Calculated properties

| Compound | Symmetry | Case | Functional | Remark | Result |
|---|---|---|---|---|---|
| TiTaN | Cmmm | (100) surface, 10.5 Å film | DFT-PBE | - | mean distance to the closest neighbouring atom 2.087 Å; distance between the top and bottom atomic planes of the slab 9.605 Å; minimum distance between any two atoms 2.005 Å |
| 1T-TiSe2 | P-3m1 | sheet, 4 layers | PBE+D3(BJ) | - | mean distance to the closest neighbouring atom 2.543 Å; vertical distance between the top and bottom atoms 20.88 Å; mean interlayer d-spacing 5.912 Å |
| orthorhombic distrontium germanide | Pnma, orthorhombic | (110) slab, 6.6 Å thin film | DFT-PBE | - | mean distance to the closest neighbouring atom 3.072 Å; distance between the top and bottom atomic planes of the slab 5.150 Å; minimum distance between any two atoms 2.780 Å |
| CrVP$_{2}$Se$_{8}$ | C2, monoclinic | 2D sheet, 1-layer | r2SCAN+rVV10 | - | mean distance to the closest neighbouring atom 2.262 Å; vertical distance between the top and bottom atoms 3.975 Å; unit cell dimension a 7.670 Å; b lattice parameter 11.48 Å |
| MgZn2Se3 | P3m1 | (11-20) surface, 6.1 Å film | DFT-r2SCAN | - | mean distance to the closest neighbouring atom 2.422 Å; distance between the top and bottom atomic planes of the slab 4.472 Å; minimum distance between any two atoms 2.376 Å |
| zirconium orthogermanate (ZrGeO$_{4}$) | C2/m, monoclinic | (100) slab, 16.9 Å thin film | DFT-PBEsol | - | mean distance to the closest neighbouring atom 1.854 Å; distance between the top and bottom atomic planes of the slab 15.22 Å; minimum distance between any two atoms 1.727 Å |
| CuCaP | P6$_{3}$/mmc, hexagonal | (11$\bar{2}$0) slab, 6.0 Å thin film | DFT-r2SCAN | - | mean distance to the closest neighbouring atom 2.446 Å; distance between the top and bottom atomic planes of the slab 4.181 Å; minimum distance between any two atoms 2.222 Å |
| NiPtSi | I$\bar{4}$m2, tetragonal | (100) slab, 7.8 Å thin film | DFT-PBEsol | - | mean distance to the closest neighbouring atom 2.336 Å; distance between the top and bottom atomic planes of the slab 5.928 Å; minimum distance between any two atoms 2.311 Å |
| ScGaN2 | P3m1 | (11-20) surface, 8.4 Å film | DFT-r2SCAN | - | mean distance to the closest neighbouring atom 1.949 Å; distance between the top and bottom atomic planes of the slab 6.962 Å; minimum distance between any two atoms 1.858 Å |
| TaTiSi$_{2}$ | Immm, orthorhombic | (100) slab, 5.3 Å thin film | DFT-PBEsol | - | mean distance to the closest neighbouring atom 2.563 Å; distance between the top and bottom atomic planes of the slab 3.656 Å; minimum distance between any two atoms 2.533 Å |
| InAlPAs | R3m | (11-20) surface, 8.1 Å film | DFT (LDA) | - | mean distance to the closest neighbouring atom 2.400 Å; distance between the top and bottom atomic planes of the slab 6.665 Å; minimum distance between any two atoms 2.315 Å |
| hafnium titanate (HfTiO$_{4}$) | Pc, monoclinic | (010) slab, 10.5 Å thin film | DFT-PBEsol | doubtful: the cells may differ in a second way, such as a distortion that only some of them made, so their differences needn't come from the stated change | mean distance to the closest neighbouring atom 1.895 Å; minimum distance between any two atoms 1.824 Å |
| PbHgLa$_{2}$Si$_{2}$ | Imm2, orthorhombic | (010) slab, 9.1 Å thin film | DFT-PBEsol | - | mean distance to the closest neighbouring atom 2.745 Å; distance between the top and bottom atomic planes of the slab 7.670 Å; minimum distance between any two atoms 2.566 Å |
| AlCuMn$_{2}$ | Pmmm, orthorhombic | (110) slab, 6.4 Å thin film | DFT-PBEsol | - | mean distance to the closest neighbouring atom 2.556 Å; distance between the top and bottom atomic planes of the slab 4.587 Å; minimum distance between any two atoms 2.518 Å |
| Ti$_{2}$Te$_{2}$P | R$\bar{3}$m, rhombohedral | 2D sheet, 2L | r2SCAN+D3(BJ) | - | mean distance to the closest neighbouring atom 2.592 Å; vertical distance between the top and bottom atoms 15.93 Å; mean interlayer d-spacing 9.652 Å |
| Pt5S2Se8 | C2/m | sheet, 1 layer | PBE+D3(BJ) | - | mean distance to the closest neighbouring atom 2.472 Å; vertical distance between the top and bottom atoms 2.922 Å; unit cell dimension a 3.667 Å; b lattice parameter 31.77 Å |